{"compound": "NiAl", "space_group": "Pm-3m", "system": "N trapped at a vacancy of Al, N next to 2 Ni and 3 Al, one Ni atom moved from its own site to a site of Al", "method": "RPBE on rescaled r2SCAN geometries", "remark": "not checked against measurements; the lone vacancy reconstructs, with one Ni atom moved from its own site to a site of Al", "binding energy of interstitial nitrogen to the vacancy excluding ZPE (positive for attraction) [eV]": 1.06, "vacancy trap binding energy for the nitrogen interstitial (attraction positive, r2SCAN ZPVE included) [eV]": 1.06}
{"compound": "NiSi", "space_group": "Pnma", "system": "free-standing (010) slab, 0.67 nm thick,, 4 atomic layers thick, top surface covered by an ordered hydrogen overlayer at 3.5 atoms nm⁻²", "method": "RPBE on rescaled r2SCAN geometries", "N(E_F) per atom of the conductor [states/(eV atom)]": 0.374}
{"compound": "monoclinic HfO2", "space_group": "P2_1/c", "system": "Lu substitutional on Hf (LuHf), spin magnetic moments of 2 and 1 μB in charge states +1 and 0, respectively", "method": "HISS", "remark": "the same atoms are lower as another defect; such values missed their lab check", "E_em^vert (e⁻ capture, initial q = +1) [eV]": 4.50}
{"compound": "gas-phase reaction SnH3(OtBu) → SnH2(OtBu) + H", "method": "r2SCAN-D4//PBE0-D3(BJ)", "bond dissociation enthalpy (BDE) at 298 K [kJ mol⁻¹]": 294.0}
{"compound": "Ti(NH)Cl2(a) → TiNCl2(a) + H(a) on TiN(100)-N/Ti", "method": "r2SCAN+rVV10//rev-vdW-DF2", "remark": "the same calculation in rev-vdW-DF2 missed its lab check", "activation energy (E_a) relative to the adsorbed reactant state [eV]": 1.22}
{"compound": "amorphous InGaZnO_x (In/Ga/Zn molar ratio 3/1/1)", "system": "O atom (bonded to 2 In and 1 Ga at 1.89 to 2.12 Å), quenched structure 3, no defects", "method": "HSE06 on r2SCAN geometries", "remark": "such values missed their lab check; a learned potential made the glass", "C_Q(¹⁷O) [MHz]": 3.61}
{"compound": "Ru(0001), with a quarter layer of O in hcp hollows (2×2)", "system": "C atom (bonded to 2 H, C and S) of intact adsorbed BuSH, coverage 0.99 per nm²", "method": "PBEsol ΔSCF on r2SCAN+rVV10 geometries", "remark": "its lab check passed, but had no case like this", "binding energy E_b of the carbon 1s level with respect to the Fermi energy after calibration to one experimental line [eV]": 284.87}
{"compound": "molybdenum interstitial in amorphous AlN", "system": "in the 0 charge state, mean over the most stable site of each cell", "method": "DFT-r2SCAN", "remark": "a learned potential made the glass", "Bader effective charge of Mo, positive for electron loss [e]": 0.26, "total magnetisation [μB]": 2.7}
{"compound": "reaction [Y(H2O)8]³⁺ + Cl⁻ ⇌ [YCl(H2O)7]²⁺ + H2O in aqueous solution", "method": "ωB97M-V/SMD//B3LYP-D4 with 12 explicit outer waters", "remark": "this method missed its lab check; the method's mean absolute error on like measurements is 1.8 log units; a species may have a lower form", "lg K for complex formation at 25 °C": -1.0, "ΔG° of reaction at 25 °C [kJ mol⁻¹]": 5.8}
{"compound": "amorphous SiO2 with 4.1 OH per nm²", "system": "MoCl5 adsorbed on a full inhibitor layer of butyltrihydroxysilane (bound by Si(nBu)(OH)3 + H* → SiC4H11O2* + H2O; 2.8 per nm²), less one molecule per cell,, 1.45 nm² cell", "method": "rev-vdW-DF2//r2SCAN+rVV10", "remark": "not checked against measurements; one patch of a glass that a learned potential made; the slab has a lower form", "molecular adsorption energy, E(surface + molecule) − E(surface) − E(molecule) [eV]": -1.21}
{"compound": "In-Zn-O in the amorphous phase (In:Zn at. ratio 1:2)", "system": "O atom (of a hydroxyl; neighbours Zn at 1.98 Å (which has 4 O), Zn at 2.10 Å (5 O), Zn at 2.14 Å (5 O); H at 0.986 Å; 0.99 Å from the defect) at interstitial H (charge -1; as a hydroxyl; nearest metals Zn at 2.3 Å, Zn at 2.6 Å, Zn at 2.6 Å, Zn at 2.6 Å and Zn at 2.7 Å)", "method": "DFT-r2SCAN", "remark": "not checked against measurements; a learned potential made the glass; it may ionize in a larger cell; metals trap two of the electrons, and in HSE06 such forms are almost never as stable as charge +1; without the cell's charged background, about 0.2 eV higher per unit of positive charge; with the core hole its sign may differ", "ΔE_B(O 1s, initial state) with respect to the pristine-film O average [eV]": 0.81, "ΔE_B(O 1s, initial state) with respect to the same site in the defect-free cell [eV]": 0.27}
{"compound": "amorphous InGaZnO_x (In/Ga/Zn molar ratio 1/4/1)", "system": "Ga atom (bonded to 6 O; to 5 O without the defect; 3.71 Å from the defect) at an O vacancy (charge +2; the missing O was bonded to 1 In and 2 Ga; nearest metals Ga at 2.1 Å, Ga at 2.3 Å, Ga at 2.5 Å, In at 2.9 Å and Ga at 2.9 Å)", "method": "DFT-r2SCAN", "remark": "not checked against measurements; a learned potential made the glass; without the cell's charged background, about 0.2 eV higher per unit of positive charge; with the core hole its sign may differ", "ΔE_B(Ga 1s, initial state) with respect to the pristine-film Ga average [eV]": 0.18, "ΔE_B(Ga 1s, initial state) with respect to the same site in the defect-free cell [eV]": 0.14}
{"compound": "an adatom of Pt on free-standing monolayer 2H-WSe2", "method": "DFT-HSE06", "charge state with the lowest formation energy at midgap E_F [e]": 0.00, "only stable charge state q [e]": 0.00}
{"compound": "gaseous NbO(OH)", "system": "name: hydroxooxoniobium", "method": "PBE0-D3(BJ)//ωB97X-D3(BJ)", "remark": "the singlet is spin-contaminated, so the true gap is probably about twice this", "ΔE_elec(singlet − triplet) [eV]": 0.24}
{"compound": "ionizing electron–Zn(SiCl3)Cl collision producing ZnCl + SiCl3⁺ + 2e in the gas phase", "method": "B2GP-PLYP-D3(BJ)//ωB97X-D3(BJ)", "remark": "not checked against measurements", "reaction threshold energy from thermochemistry at 0 K [eV]": 10.86}
{"compound": "gas-phase dissociative ionization e⁻ + CpH → C5H5 (SMILES [C]1=CCC=C1) + H⁺ + 2 e⁻", "system": "parent molecule: cyclopentadiene", "method": "B2GP-PLYP-D3(BJ)//ωB97X-D3(BJ)", "remark": "this method's mean absolute error is over its lab check's limit", "reaction threshold energy from thermochemistry at 0 K [eV]": 18.49}
{"compound": "amorphous InGaZnO_x (In/Ga/Zn molar ratio 2/1/1)", "system": "Zn atom (bonded to 4 O; to 5 O without the defect; 1.96 Å from the defect) at an O vacancy holding one H (charge +1; as H on metal; the missing O was bonded to 1 In, 1 Ga and 2 Zn; nearest metals In at 1.9 Å, Zn at 2.0 Å, Zn at 2.1 Å, Ga at 2.2 Å and Ga at 3.6 Å)", "method": "DFT-r2SCAN", "remark": "not checked against measurements; a learned potential made the glass; without the cell's charged background, about 0.2 eV higher per unit of positive charge; with the core hole its sign may differ", "ΔE_B(Zn 1s, initial state) with respect to the pristine-film Zn average [eV]": 0.23, "ΔE_B(Zn 1s, initial state) with respect to the same site in the defect-free cell [eV]": 0.52}
{"compound": "clean (110) facet of W", "system": "reaction HfCp(NMe2)3 → C11H22HfN3* + H* (by C-H scission; HfCp(NMe2)3 = (cyclopentadienyl)tris(dimethylamido)hafnium) at a full inhibitor layer of ethanethiol (bound by EtSH → C2H5S* + ½ H2; 6.1 per nm²), lateral cell area: 1.48 nm²", "method": "rev-vdW-DF2//r2SCAN+rVV10", "remark": "not checked against measurements; a product has no bond to the surface, and might desorb", "final-state energy with products adsorbed, relative to reactants at infinite separation [eV]": 0.74}
{"compound": "SiH(NMe2)3 adsorbed on bare Ti(0001)", "system": "not dissociated, surface concentration 0.84E14 cm-2", "method": "r2SCAN+rVV10", "remark": "the slab's magnetism is unchecked; the slab's magnetism is probably much exaggerated; at best metastable, as a reacted form is lower in r2SCAN+rVV10; some Bader basins are ill defined", "Bader charge on the adsorbate (net, positive for electron loss) [e]": -0.33}
{"compound": "the gas-phase dissociation Pt(PF3)3 → Pt(PF3)2 + PF3", "method": "PBE0-D3(BJ)//ωB97X-D3(BJ)", "remark": "not checked against measurements", "bond strength (BDE, 0 K) [eV]": 1.45}
{"compound": "cesium interstitial in amorphous InGaZnO4", "system": "q = +1, mean over supercells", "method": "r2SCAN+rVV10 on r2SCAN geometries", "remark": "not checked against measurements; a learned potential made the glass; a lower path may be missing", "migration barrier over 10 Å from the lowest-energy site [eV]": 3.83}
{"compound": "dimerized Si(100)-(2×1) surface saturated with one Cl atom per dimer atom", "system": "reaction Cl* + AsH3 → AsH2* + HCl, lateral cell area: 1.18 nm²", "method": "optB88-vdW//r2SCAN+rVV10", "remark": "r2SCAN+rVV10 missed its lab check on barriers", "E_a from the adsorbed state [eV]": 1.19, "energy of the transition state with respect to the separated reactants [eV]": 0.99}
{"compound": "bare, unpassivated (110) RuAl", "system": "surface Al atom (bonded to 6 Ru and 3 Al, and to F of the adsorbate; level with the adsorbate-free surface's top heavy atom) beside reacted HF (split into F (on Al and Ru) and H (on Ru)), coverage = 1.00/nm2", "method": "r2SCAN+rVV10", "remark": "other products may be lower", "length of the shortest aluminum–ruthenium bond [angstrom]": 2.54, "longest Al–Ru bond [angstrom]": 2.73, "Al-Al bond length (min) [angstrom]": 2.87, "longest Al–Al bond length [angstrom]": 2.97, "length of the Al-F bond to the adsorbed species [angstrom]": 1.76}
{"compound": "formation of AlH* and N(CH3)3* from AlH(N(CH3)3)* on the (111)-oriented Cu surface", "method": "harmonic transition-state theory on RPBE//rev-vdW-DF2", "log10 of the forward rate coefficient in s⁻¹ at 200 °C": 7.5, "log10 of the forward rate coefficient in s⁻¹ at 300 °C": 8.6, "log10 of the forward rate coefficient in s⁻¹ at 400 °C": 9.3, "base-10 logarithm of the per-site reverse rate constant in s⁻¹ at 300 °C and unit coverages": 13.1}
{"compound": "gas-phase reaction Te(tBu)Cl → TeCl + tBu", "method": "a collision-limit estimate on CCSD(T)//PBE0-D3(BJ)", "remark": "not checked against measurements; spin-orbit coupling is treated only roughly", "log10 of an upper bound on the high-pressure rate constant in s⁻¹ at 200 °C": -4.5, "log10 of an upper bound on the high-pressure rate constant in s⁻¹ at 300 °C": -0.4, "log10 of an upper bound on the high-pressure rate constant in s⁻¹ at 400 °C": 2.4}
{"compound": "one In atom on free-standing graphene with a six-atom hole (one ring) whose 6 rim atoms are replaced by N", "system": "at the transition state for passing through", "method": "r2SCAN+rVV10", "distance from the sheet's mid-plane [angstrom]": 0.00, "Bader effective charge of In, positive for electron loss [e]": 0.81, "site-projected moment of In (Hirshfeld scheme) [μB]": 0.00, "total magnetisation [μB]": 0, "shortest In–N interatomic distance [angstrom]": 2.84, "deformation energy, E_def, of the 2D sheet [eV]": 0.04}
{"compound": "ZnInGaO4", "space_group": "R3m", "system": "Ta substitutional on Ga (TaGa)", "method": "DFT-r2SCAN", "Q_Bader(Ta), q = +2 [e]": 2.94}
{"compound": "adsorbed SiH3 on tetragonal MoSi2(112) (Si termination, 14.5 F/nm² preadsorbed)", "system": "simulation cell of 1.24 nm² in the surface plane", "method": "rev-vdW-DF2", "remark": "this method missed its lab check on clean surfaces; the surface itself rearranges; the layer rearranges into a higher form than its reference, and a lower one may exist; an adsorbed state may be short-lived; the layer has a lower arrangement that the search missed; may include a further rebuilding of the surface", "E_form using SiH4 gas and H2 gas as references [eV]": 0.11, "coverage-induced change in adsorption energy from the clean surface (positive if weaker) [eV]": 0.89}
{"compound": "SrTiO3–BaZrO3 perovskite superlattice with (001) orientation", "system": "1 and 1 cation planes in turn, stress-free, space group Pc, pseudocubic axes a ≤ b", "method": "DFT-PBEsol", "remark": "not checked against measurements; the cell is polar, so this may be a frozen ferroelectric's response; omits the quantum motion that keeps real SrTiO3 non-polar", "polarization P from ionic displacements and formal charges [μC/cm2]": 18.3}
{"compound": "oxidation of the Si-Si linkage in Si(OH)3-SiH3 (a molecular model of silicon) in aqueous media with H2O2 as the oxidant", "system": "with 4 more explicit water molecules and 1 mol dm⁻³ etchant, oxidation in more than one step, not the most favourable route found", "method": "ωB97M-V/C-PCM//B3LYP-D4", "remark": "this method missed its lab check", "Δ‡G at 25 °C (greatest increase from the reactants or any preceding local minimum) [kJ mol⁻¹]": 96.3}
{"compound": "AuIn2", "space_group": "Fm-3m", "method": "DFT-HSE06", "remark": "not checked against measurements", "Sharvin conductance per unit area through the (001) plane [×10¹⁵ S/m²]": 0.679, "Sharvin conductance per unit area through the (110) plane [×10¹⁵ S/m²]": 0.676, "Sharvin conductance per unit area through the (111) plane [×10¹⁵ S/m²]": 0.701, "direction-averaged specific Sharvin conductance [×10¹⁵ S/m²]": 0.685}
{"compound": "baddeleyite (ZrO2)", "system": "Co substitutional on Zr (CoZr), spin magnetic moments of 5 and 4 μB in charge states 0 and -1, respectively", "method": "DFT-HSE06", "remark": "such energies were too low in their lab check", "E_em^vert (e⁻ capture, initial q = 0) [eV]": 3.08}